First-principles data

| Formula | Symmetry | System | Method | Result |
|---|---|---|---|---|
| Ni2GeSi | P21/m | (010) face, 6.8 Å thick film | PBEsol | vacuum work function 4.70 eV |
| Hf3GeO8 | P-43m | neutral O vacancy (4-fold site), 24-atom cell | HSE06@PBE | calculated largest Eg near the Fermi energy 4.426 eV; calculated energy of the lowest unoccupied state relative to the highest occupied state 4.426 eV |
| LiBiI4 | Imma | (110) surface, 12.5 Å film | PBE | nearest-neighbor distance averaged over all atoms 2.924 angstrom; film thickness measured between the outermost atomic centers 10.57 angstrom; minimum distance between any two atoms 2.810 angstrom |
| tantalum vanadium carbide Ta2VC3 | Immm | (001) face, 18.6 Å thick film | vdW-DF2 | vacuum work function 4.04 eV |